Compound & Case & Theory & Remark & net areal density of Co atoms added per cycle at 200 °C [atoms/nm²] & net areal density of Si atoms added per cycle at 200 °C [atoms/nm²] \\
\hline
thermal atomic layer deposition of CoSi2 on the Co/Si-terminated CoSi2(110) surface using Co(Me-amd)_2, followed by SiHCl3 and then H2 & doses: 10 Pa for 2 s then 100 Pa for 10 s then 100 Pa for 10 s, with 5 s purges, Me-amd: N,N'-dimethylacetamidinate & a mean-field microkinetic model on RPBE//rev-vdW-DF2 (worse than guessing on published processes) & this model missed its lab check; the model has no sink for the precursor's carbon, so any that stays limits growth; no growth of CoSi2; that may be false, as this functional puts deposition too far uphill; not yet steady & -0.0070 & -0.014 \\